Simulation summary

Formula	Case	Theory	Remark	Shortest O–Co bond length between adsorbate and surface [Å]	Longest Co-C bond length in the adsorbate [Å]	Longest C-O bond length in the adsorbate [Å]	Co–N bond length in the adsorbate [Å]	N–O bond length in the adsorbate [Å]
Co(CO)₃(NO) on the Co/Si-terminated (100) surface of CoSi at an initial H coverage of 12.8 atoms nm⁻²	simulation cell of 1.17 nm² in the surface plane	rev-vdW-DF2	the layer rearranges into a higher form than its reference, and a lower one may exist; an adsorbed state may be short-lived; it may split as it lands	2.10	2.06	1.18	1.98	1.50